PBE run on TaHfN2 (P4/mmm) finished: cell volume per atom = 11.0 Å³/atom